{"compound": "ZnCuO2", "space_group": "P3m1, no. 156", "method": "r2SCAN+rVV10", "DOS near E_F (about ±0.2 eV) [states/eV per atom]": 0.666, "Fermi-surface average of v_F [10⁵ m/s]": 2.211}
{"compound": "Ge2TeSe6", "space_group": "P-31m", "method": "DFT-LDA", "DOS near E_F (about ±0.2 eV) [states/eV per atom]": 0.175}
{"compound": "SnGeAs2", "space_group": "I-42d, no. 122", "method": "DFT (PBEsol)", "DOS near E_F (about ±0.2 eV) [states/eV per atom]": 0.320}
{"compound": "Al4CuRu", "space_group": "C2/m, no. 12", "system": "under uniaxial strain of +3% in the [100] direction, other dimensions fixed", "method": "DFT (PBEsol)", "DOS near E_F (about ±0.2 eV) [states/eV per atom]": 0.241, "strain energy [meV atom⁻¹]": 9.186, "applied uniaxial stress (σ > 0 for tension) [GPa]": 6.795}
{"compound": "Zr2CoNi", "space_group": "Amm2", "method": "HSE06 hybrid DFT", "DOS near E_F (about ±0.2 eV) [states/eV per atom]": 0.611, "Fermi-surface average of v_F [10⁵ m/s]": 4.744}
{"compound": "TaSrO3", "space_group": "Pm-3m, no. 221", "system": "in the SrVO3 lattice", "method": "r2SCAN meta-GGA", "DOS near E_F (about ±0.2 eV) [states/eV per atom]": 0.184}
{"compound": "ZnCu6Ni", "space_group": "P4/mmm, no. 123", "system": "(001)-plane biaxial strain: +1.5%", "method": "DFT (PBEsol)", "DOS near E_F (about ±0.2 eV) [states/eV per atom]": 0.348, "strain energy [meV atom⁻¹]": 1.514, "average in-plane stress (tensile positive) [GPa]": 1.754}
{"compound": "In5RhHf", "space_group": "P4/mmm, no. 123", "system": "under 0.5 GPa pressure", "method": "r2SCAN meta-GGA", "DOS near E_F (about ±0.2 eV) [states/eV per atom]": 0.375}